First-principles data

Crystal, System, Functional, Remark, Result
"amorphous WO3 with 4.1 OH per nm² (a model of tungsten's native oxide), carrying the product of O-H* + Ru(acac)3 → O-Ru(acac)2* + Hacac", "reaction Ru(acac)2* + H2 → RuH(acac)* + Hacac, 1.46 nm² cell", HSE06-D3(BJ)//r2SCAN+rVV10, "not checked against measurements; an approximate top, which may be no true saddle; an unconfirmed saddle; one patch of a glass that a learned potential made; the precursor's own reaction is doubtful", activation barrier (from the adsorbed state) 1.33 eV; transition-state energy (relative to the separated reactants) 1.23 eV
"disordered RuO2 layer on Ru(0001), with 3.8 OH per nm² (a model of ruthenium's native oxide)", "reaction CoCp2 → C10H9Co* + H* (by C-H scission, and then H2O leaves to the gas, taking the surface's OH with it; CoCp2 = bis(cyclopentadienyl)cobalt), 1.57 nm² cell", optB88-vdW//r2SCAN+rVV10, r2SCAN+rVV10 missed its lab check on barriers; crowded by its periodic images; its electronic state is in doubt; one patch of a glass that a learned potential made; the adsorbed molecule is an ion, activation barrier (from the adsorbed state) 1.47 eV
pristine (100) surface of TiN, "reaction Co(CO)3(NO) → Co(CO)2(NO)* + CO*, 1.16 nm² cell", optB88-vdW//r2SCAN+rVV10, "r2SCAN+rVV10 missed its lab check on barriers; from a constrained structure, not a true saddle; its electronic state is in doubt; the adsorbed molecule has a nearly broken bond", activation barrier (from the adsorbed state) 0.75 eV
bare TiSi2(001) in the C54 phase, "reaction [C2H3O2]* + Hf(NMe2)4 → NMe2* + [C2H3O2]Hf(NMe2)3* (Hf(NMe2)4 = tetrakis(dimethylamido)hafnium) at a full inhibitor layer of acetic acid (bound by AcOH → C2H3O2* + H*; 3.2 per nm²), less one molecule per cell,, 1.57 nm² cell", rev-vdW-DF2//r2SCAN+rVV10, not checked against measurements; an unconfirmed saddle; the slab has a lower form, activation barrier (from the adsorbed state) 1.86 eV
clean copper (100) surface, "reaction Ru(tmm)(CO)3 → Ru(tmm)(CO)2* + CO* (Ru(tmm)(CO)3 = tricarbonyl(trimethylenemethane)ruthenium), 1.01 nm² cell", r2SCAN+rVV10, this method missed its lab check on barriers; a higher saddle may lie on the way; the adsorbed molecule has a nearly broken bond, activation barrier (from the adsorbed state) 0.82 eV
amorphous Al2O3 with 7.2 OH per nm², "reaction C7H18NO3Si* + H* → C7H19NO3Si at a full inhibitor layer of (3-aminopropyl)triethoxysilane (bound by APTES + H* → SiC7H18NO2* + C2H6O; 0.9 per nm²), 1.11 nm² cell", rev-vdW-DF2//r2SCAN+rVV10, r2SCAN+rVV10 missed its lab check on layers' densities and losses; one patch of a glass that a learned potential made; the slab has a lower form, activation barrier 0.73 eV; largest barrier from a minimum on the path itself 0.83 eV; reaction energy (to the adsorbed products) 0.57 eV; reaction energy (to the separated products) 2.38 eV; desorption energy of the gaseous product 1.81 eV
"hydroxylated monoclinic ZrO2(-111), with 4.5 bridging OH per nm², carrying the product of O-H* + Ru(EtCp)(dmpd) → O-Ru(EtCp)* + Hdmpd", "reaction Ru(EtCp)* + H2 → RuH(EtCp)* + H* (with that H on an atom that held the fragment), 1.33 nm² cell", HSE06-D3(BJ)//r2SCAN+rVV10, not checked against measurements; a barrierless path may exist; includes a rearrangement of the surface; the adsorbed and transition states count from slightly different forms of the surface; the reference surface relaxed to a lower form; the surface rearranged as it relaxed, activation barrier (from the adsorbed state) 0.39 eV
Si0.5Ge0.5(100)(2×1) at 1 ML H coverage (one H on each dimer atom), "reaction Si-H* + SiH3Cl → Si-Cl* + SiH4, 1.22 nm² cell", r2SCAN+rVV10, this method missed its lab check on barriers; one random arrangement of the alloy, activation barrier (from the adsorbed state) 1.68 eV; transition-state energy (relative to the separated reactants) 1.41 eV
amorphous HfO2 with 6.7 OH per nm², "reaction Ge2H6 → Ge2H5* + H* (with the H going to the surface's O), 1.19 nm² cell", rev-vdW-DF2//r2SCAN+rVV10, r2SCAN+rVV10 missed its lab check on barriers; one patch of a glass that a learned potential made; other bonds change too, activation barrier (from the adsorbed state) 0.64 eV; transition-state energy (relative to the separated reactants) 0.14 eV
clean cobalt (0001) surface, "reaction HfCp2Me2 → C12H15Hf* + H* (by C-H scission; HfCp2Me2 = bis(cyclopentadienyl)dimethylhafnium), 0.84 nm² cell", optB88-vdW//r2SCAN+rVV10, r2SCAN+rVV10 missed its lab check on barriers; crowded by its periodic images, activation barrier (from the adsorbed state) 0.43 eV; transition-state energy (relative to the separated reactants) -0.61 eV
α-cristobalite SiO2(101) with 4.9 Cl per nm², "reaction MoOCl4 → MoOCl3* + Cl* (opening one of the surface's Si-O bonds), 1.63 nm² cell", optB88-vdW//r2SCAN+rVV10, r2SCAN+rVV10 missed its lab check on barriers; a lower path may exist, activation barrier (from the adsorbed state) 3.43 eV; transition-state energy (relative to the separated reactants) 2.83 eV
"Si(100)-(2×1), with one OH and one H on each dimer, and every OH on the same side of the row", "reaction O-H* + Hf(MeCp)2Me(OMe) → O-Hf(MeCp)2(OMe)* + CH4 (Hf(MeCp)2Me(OMe) = methoxo(methyl)bis(methylcyclopentadienyl)hafnium), 1.18 nm² cell", optB88-vdW//r2SCAN+rVV10, r2SCAN+rVV10 missed its lab check on barriers, activation barrier (from the adsorbed state) 0.65 eV; transition-state energy (relative to the separated reactants) -0.58 eV
pristine (100) surface of TiC, "reaction C4H9S* → C4H8 + SH* at a full inhibitor layer of butanethiol (bound by BuSH → C4H9S* + H*; 2.5 per nm²), 1.21 nm² cell", RPBE//r2SCAN+rVV10, r2SCAN+rVV10 missed its lab check on layers' densities and losses, activation barrier 1.26 eV
"bare cubic TaN(100), distorted", "reaction Ru(EtCp)2 → C14H17Ru* + H* (by C-H scission, on the surface's metal atoms; Ru(EtCp)2 = bis(ethylcyclopentadienyl)ruthenium), 1.54 nm² cell", r2SCAN+rVV10, this method missed its lab check on barriers; a higher saddle may lie on the way; a structure isn't fully relaxed; the ideal slab's distortion is peculiar to this cell, activation barrier (from the adsorbed state) 1.02 eV; transition-state energy (relative to the separated reactants) -0.17 eV
"amorphous MoO3 with an OH density of 4.1 nm⁻², as a model of native Mo oxide", "reaction C2H5O* + H2 → EtOH + H* at a full inhibitor layer of ethanol (bound by EtOH + OH* → C2H5O* + H2O; 3.4 per nm²), 1.46 nm² cell", HSE06-D3(BJ)//r2SCAN+rVV10, r2SCAN+rVV10 missed its lab check on layers' densities and losses; one patch of a glass that a learned potential made, activation barrier (from the adsorbed state) 1.67 eV; transition-state energy (relative to the separated reactants) 1.52 eV; reaction energy (from the separated reactants to the adsorbed products) 1.45 eV; reaction energy (from the separated reactants to the separated products) 1.57 eV; desorption energy of the gaseous product 0.13 eV
"W(110)-(2×1)-O (0.5 ML, threefold hollow sites)", "reaction MoO2Cl2 → MoOCl2* + O*, 1.13 nm² cell", rev-vdW-DF2//r2SCAN+rVV10, r2SCAN+rVV10 missed its lab check on barriers; a bond of the adsorbed molecule is much longer than in the gas; a higher saddle may lie on the way; a structure isn't fully relaxed; the path was followed in a higher electronic state, activation barrier (from the adsorbed state) 0.26 eV
"Cu2O(100) with 5.6 bridging OH per nm² (a model of copper's native oxide), carrying the product of Mo(C6H6)2 → C12H11Mo* + H* (by C-H scission)", "reaction Mo(C6H6)(C6H5)* + H2 → Mo(C6H5)(H2)* + C6H6 (with the co-reactant's H-H bond parted), 1.43 nm² cell", optB88-vdW//r2SCAN+rVV10, "not checked against measurements; a higher saddle may lie on the way; a lower path may exist; an approximate top, which may be no true saddle; an unconfirmed saddle; the precursor's own reaction is doubtful", activation barrier (from the adsorbed state) 1.34 eV; transition-state energy (relative to the separated reactants) 1.22 eV
amorphous Ta2O5 at a coverage of 4.7 OH/nm² after conversion of one O-H* site to O-Mo(NᵗBu)₂(NMe₂)* by Mo(NᵗBu)₂(NMe₂)₂ with release of HNMe₂, "reaction Mo(NtBu)2(NMe2)* + H2 → MoH(NtBu)2* + HNMe2, 1.27 nm² cell", optB88-vdW//r2SCAN+rVV10, not checked against measurements; one patch of a glass that a learned potential made; the reference surface relaxed to a lower form; the slab has a lower form, activation barrier (from the adsorbed state) 1.14 eV; transition-state energy (relative to the separated reactants) 1.07 eV; reaction energy (from the separated reactants to the adsorbed products) -0.38 eV; reaction energy (from the separated reactants to the separated products) 0.96 eV; desorption energy of the gaseous product 1.35 eV
product state of O-H* + Ru(EtCp)(NC4H4) → O-Ru(EtCp)* + pyrrole on a-TiO2 at 4.1 OH nm⁻², "reaction Ru(EtCp)* + H2 → RuH(EtCp)* + H* (with that H on an atom that held the fragment), 1.46 nm² cell", HSE06-D3(BJ)//r2SCAN+rVV10, not checked against measurements; one patch of a glass that a learned potential made, activation barrier (from the adsorbed state) 1.49 eV; transition-state energy (relative to the separated reactants) 1.20 eV
"amorphous Si2N2O functionalized with NH2 at 1.7/nm², OH at 3.4/nm² and NH at 3.4/nm²", "reaction O-H* + Hf(MeCp)2Me(OMe) → O-Hf(MeCp)2Me* + MeOH (Hf(MeCp)2Me(OMe) = methoxo(methyl)bis(methylcyclopentadienyl)hafnium), 1.18 nm² cell", ωB97M-V//r2SCAN+rVV10, r2SCAN+rVV10 missed its lab check on barriers; its edge-sharing tetrahedra may be unusually reactive; one patch of a glass that a learned potential made; the slab has a lower form, activation barrier (from the adsorbed state) 0.70 eV; transition-state energy (relative to the separated reactants) -0.56 eV
rutile SnO2(110) terminated by 4.7 terminal and 4.7 bridging OH groups per nm², "reaction O-H* + HfCp(NMe2)3 → O-Hf(NMe2)3* + CpH (with further changes of bonds; HfCp(NMe2)3 = (cyclopentadienyl)tris(dimethylamido)hafnium), 1.29 nm² cell", r2SCAN+rVV10, this method missed its lab check on barriers; a higher saddle may lie on the way; a lower path may exist; an electron probably moves on adsorption; sensitive to the slab's thickness, activation barrier (from the adsorbed state) 1.02 eV
"clean NiSi(010) (Pnma setting, b the shortest axis)", "reaction Hf(NMe2)4 → Hf(NMe2)3* + NMe2* (with further changes of bonds; Hf(NMe2)4 = tetrakis(dimethylamido)hafnium), 1.13 nm² cell", r2SCAN+rVV10, this method missed its lab check on barriers; a lower path may exist; crowded by its periodic images; other bonds change too; the slab has a lower form, activation barrier (from the adsorbed state) 1.02 eV; transition-state energy (relative to the separated reactants) -2.64 eV
amorphous InGaZnO4 with 6.9 OH per nm², "reaction Hf(NEtMe)4 → Hf(NEtMe)3* + NEtMe* (Hf(NEtMe)4 = tetrakis(ethylmethylamido)hafnium), 2.33 nm² cell", optB88-vdW//r2SCAN+rVV10, r2SCAN+rVV10 missed its lab check on barriers; a higher saddle may lie on the way; a lower path may exist; includes a rearrangement of the surface; one patch of a glass that a learned potential made; the adsorbed molecule has a nearly broken bond; the slab has a lower form, activation barrier (from the adsorbed state) 1.21 eV
"clean CoSi2(111) whose top three atomic planes are Si, Co and Si, in that order", "reaction MoCl5 → MoCl4* + Cl*, 1.10 nm² cell", optB88-vdW//r2SCAN+rVV10, "r2SCAN+rVV10 missed its lab check on barriers; a lower, reacted state exists", activation barrier (from the adsorbed state) 0.05 eV